First-principles data

Within HISS, a Ge-for-La substitution (GeLa) in hexagonal La2O3 (total spin moment of 0 μB in the +1 charge state and 1 μB in the 0 charge state) (remark: one charge is never the lowest (negative U); the host also self-traps holes; such values missed their lab check) is found to have a free-to-bound emission linewidth at 0 K (hole capture in charge state 0) of 0.64 eV.
Within rev-vdW-DF2, the elementary step SiHI2* + * → SiI2* + H* on Mo5Si3(110) with Si termination is found to have a Si-H separation at the saddle point for the dissociating bond of 2.77 angstrom, a TS imaginary mode frequency with a frozen slab (absolute value) of 629 1/cm, a net QTAIM charge on the adsorbate in the transition state of -0.82 e and a zero-point energy correction to the forward activation energy of -0.06 eV.
Within r²SCAN, V on Mo's site in MoSi2 in I4/mmm is found to have a V Bader charge of 0.83 e, a V magnetic moment of 0 μ_B, a trace of the relaxation volume tensor of -2.5 Å³, a minimum V-Si distance of 2.56 angstrom and a minimum V-Mo distance of 3.21 angstrom.
Within r²SCAN, a complex of a La-for-Hf substitution and an O-site vacancy (LaHf–VO) in baddeleyite-type HfO2 (defect charge -1, O site with CN = 3, host d(O–Hf) = 2.04–2.14 Å) (remark: such values missed their lab check) is found to have a ΔEB(O 1s) w.r.t. perfect bulk (initial-state approx., 1 atom, 2.3 Å from defect center) of -0.49 eV, a ΔEB(O 1s) w.r.t. perfect bulk (initial-state approx., 1 atom, 2.5 Å from defect center) of -0.58 eV, a ΔEB(O 1s) w.r.t. perfect bulk (initial-state approx., 1 atom, 2.6 Å from defect center) of -0.39 eV, an initial-state ΔEB(O 1s), defective minus perfect crystal, for a single atom 2.7 Å from the defect centre (lower signed value of 2 site types there) of -0.32 eV, an initial-state O 1s core-level binding energy shift relative to the pristine crystal for an atom 2.7 Å from the defect center (higher value of 2 inequivalent site types at that distance) of 0.09 eV and a ΔEB(O 1s) w.r.t. perfect bulk (initial-state approx., 1 atom, 3.0 Å from defect center) of -0.05 eV.